[SevenNet-0 (machine-learned potential)] fluorite-type magnesium fluoride in Fm-3m: elastic constant C11 = 229.8 GPa, elastic constant C12 = 33.93 GPa, elastic constant C44 = -3.68 GPa
[PET-OMAD-S (machine-learned potential)] Ga3AlN3Sb in P3m1: elastic constant C11 = 220.0 GPa, elastic constant C12 = 93.37 GPa, elastic constant C13 = 28.84 GPa, elastic constant C33 = 123.0 GPa, elastic constant C44 = -39.04 GPa
[SevenNet-l3i5 (machine-learned potential)] FeAuGa2 in P4/mmm: elastic constant C11 = 159.2 GPa, elastic constant C12 = 109.3 GPa, elastic constant C13 = 110.2 GPa, elastic constant C33 = 139.1 GPa, elastic constant C44 = -34.79 GPa
[EAM (force field)] CoCu2 in Fm-3m: elastic constant C11 = 109.6 GPa, elastic constant C12 = 121.8 GPa, elastic constant C44 = -26.60 GPa
[GGA-PBE] TiO2 (titanium dioxide) in P42/nmc (remark: doubtful: the cell is unstable against strain in DFT): elastic constant C11 = 230.4 GPa, elastic constant C12 = 345.8 GPa, elastic constant C13 = 62.89 GPa, elastic constant C33 = 131.7 GPa, elastic constant C44 = -105.2 GPa
[SevenNet-0 (machine-learned potential)] AgHgO in P4/mmm: elastic constant C11 = 58.62 GPa, elastic constant C12 = 60.23 GPa, elastic constant C13 = 52.52 GPa, elastic constant C33 = 199.9 GPa, elastic constant C44 = -7.92 GPa
[PET-MAD-S 1.6 (machine-learned potential)] In2GaN2Sb in P3m1: elastic constant C11 = 145.5 GPa, elastic constant C12 = 69.84 GPa, elastic constant C13 = 13.23 GPa, elastic constant C33 = 105.2 GPa, elastic constant C44 = -1.13 GPa
[GGA-PBE] tetragonal BaC2 in I4/mmm (remark: doubtful: the cell is unstable against strain in DFT): elastic constant C11 = 68.28 GPa, elastic constant C12 = 27.66 GPa, elastic constant C13 = 14.40 GPa, elastic constant C33 = 137.7 GPa, elastic constant C44 = -7.62 GPa
[PBEsol+D3] Na2O in Pn-3m, on the lattice of Ag2O: elastic constant C11 = 40.97 GPa, elastic constant C12 = 65.62 GPa, elastic constant C44 = 6.38 GPa
[MACE-MPA-0 (machine-learned potential)] GdScO3 (gadolinium scandate) in P3m1: elastic constant C11 = 222.0 GPa, elastic constant C12 = 142.7 GPa, elastic constant C13 = 92.62 GPa, elastic constant C33 = 161.9 GPa, elastic constant C44 = 70.05 GPa
[GFN1-xTB (tight binding)] body-centered cubic silver: elastic constant C11 = 98.89 GPa, elastic constant C12 = 116.0 GPa, elastic constant C44 = 44.04 GPa
[CHGNet 0.3.0 (machine-learned potential)] ScAsO4 in I-4: elastic constant C11 = 15.61 GPa, elastic constant C12 = 1.39 GPa, elastic constant C13 = 10.27 GPa, elastic constant C33 = 27.68 GPa, elastic constant C44 = -6.57 GPa
[PET-OMAD-S+D3(BJ) (machine-learned potential)] SrSc2Si2 in P4mm: elastic constant C11 = 75.34 GPa, elastic constant C12 = 2.69 GPa, elastic constant C13 = 29.17 GPa, elastic constant C33 = 50.59 GPa, elastic constant C44 = -1.90 GPa
[MACE-MPA-0 (machine-learned potential)] La2BiAlO6 in P4/mmm: elastic constant C11 = 249.8 GPa, elastic constant C12 = 154.5 GPa, elastic constant C13 = 74.66 GPa, elastic constant C33 = 278.9 GPa, elastic constant C44 = -31.77 GPa
[PET-OMat-S (machine-learned potential)] Ni2Ag3 in P-3m1: elastic constant C11 = 131.0 GPa, elastic constant C12 = 114.0 GPa, elastic constant C13 = 54.98 GPa, elastic constant C33 = 192.0 GPa, elastic constant C44 = 24.93 GPa
[PET-OMAD-S (machine-learned potential)] Sn2N2S in P63/mmc (remark: doubtful: the cell is unstable against strain in DFT): elastic constant C11 = 165.2 GPa, elastic constant C12 = 169.0 GPa, elastic constant C13 = 100.7 GPa, elastic constant C33 = 169.5 GPa, elastic constant C44 = -16.44 GPa
[MACE-MPA-0 (machine-learned potential)] MgMoO4 in I41/amd: elastic constant C11 = 119.0 GPa, elastic constant C12 = 109.4 GPa, elastic constant C13 = 60.79 GPa, elastic constant C33 = 120.1 GPa, elastic constant C44 = -83.12 GPa
[PET-MAD-S 1.6 (machine-learned potential)] ZnSiN2 (zinc silicon nitride) in P-6m2: elastic constant C11 = 301.3 GPa, elastic constant C12 = 312.7 GPa, elastic constant C13 = 13.34 GPa, elastic constant C33 = 104.6 GPa, elastic constant C44 = 4.55 GPa
[GGA-PBEsol] LaAl6 in Pm-3m (remark: doubtful: the cell is unstable against strain in DFT): elastic constant C11 = 92.22 GPa, elastic constant C12 = 12.85 GPa, elastic constant C44 = -20.83 GPa
[GGA-PBEsol] Ti (titanium) in Im-3m (remark: doubtful: the cell is unstable against strain in DFT): elastic constant C11 = 102.0 GPa, elastic constant C12 = 121.6 GPa, elastic constant C44 = 40.45 GPa
[PET-OMat-S (machine-learned potential)] InBN2 in P3m1: elastic constant C11 = -106.7 GPa, elastic constant C12 = 431.3 GPa, elastic constant C13 = 101.2 GPa, elastic constant C33 = 491.6 GPa, elastic constant C44 = 40.66 GPa
[SevenNet-0+D3(BJ) (machine-learned potential)] CsBaI3 in Pm-3m, keeping the CsPbI3 lattice: elastic constant C11 = 59.21 GPa, elastic constant C12 = 8.69 GPa, elastic constant C44 = -1.56 GPa
[PBE+D3(BJ)] HgZnAsI in P3m1 (remark: doubtful): elastic constant C11 = 63.22 GPa, elastic constant C12 = 36.10 GPa, elastic constant C13 = 13.75 GPa, elastic constant C33 = 68.18 GPa, elastic constant C44 = 0.12 GPa
[PET-OMAD-S (machine-learned potential)] AgCuAl in I4mm: elastic constant C11 = 121.0 GPa, elastic constant C12 = 121.1 GPa, elastic constant C13 = 103.8 GPa, elastic constant C33 = 154.7 GPa, elastic constant C44 = 72.72 GPa
[PET-OMat-S+D3(BJ) (machine-learned potential)] Li5PH2 in P4/mmm: elastic constant C11 = 77.34 GPa, elastic constant C12 = 3.15 GPa, elastic constant C13 = 3.10 GPa, elastic constant C33 = 24.21 GPa, elastic constant C44 = -15.04 GPa
[SevenNet-0 (machine-learned potential)] Cr6GaBi in P-6m2: elastic constant C11 = 164.9 GPa, elastic constant C12 = 89.48 GPa, elastic constant C13 = 91.14 GPa, elastic constant C33 = 230.1 GPa, elastic constant C44 = -22.82 GPa
[PBE+D3(BJ)] GeSSe in P3m1, keeping the SnSSe lattice: elastic constant C11 = 1.90 GPa, elastic constant C12 = -39.23 GPa, elastic constant C13 = -19.40 GPa, elastic constant C33 = -13.01 GPa, elastic constant C44 = 2.15 GPa
[MACE-MPA-0+D3(BJ) (machine-learned potential)] PbSiPAs in R3m: elastic constant C11 = 63.61 GPa, elastic constant C12 = 29.96 GPa, elastic constant C13 = 8.54 GPa, elastic constant C33 = 72.32 GPa, elastic constant C44 = -102.7 GPa
[PET-OMAD-S (machine-learned potential)] NbSi7C8 in P3m1: elastic constant C11 = 425.3 GPa, elastic constant C12 = 107.5 GPa, elastic constant C13 = 83.96 GPa, elastic constant C33 = 481.8 GPa, elastic constant C44 = -3.78 GPa
[PET-OMAD-S (machine-learned potential)] TaPbGe2 in P-4m2: elastic constant C11 = 66.04 GPa, elastic constant C12 = 52.72 GPa, elastic constant C13 = 54.54 GPa, elastic constant C33 = 62.01 GPa, elastic constant C44 = -3.91 GPa
[PET-OMat-S (machine-learned potential)] MnCoAgGe in F-43m: elastic constant C11 = 86.35 GPa, elastic constant C12 = 109.5 GPa, elastic constant C44 = 25.52 GPa
[MACE-MPA-0 (machine-learned potential)] Mn3Pt3SbP2 in P-6: elastic constant C11 = 163.8 GPa, elastic constant C12 = 118.3 GPa, elastic constant C13 = 73.49 GPa, elastic constant C33 = 130.6 GPa, elastic constant C44 = -16.78 GPa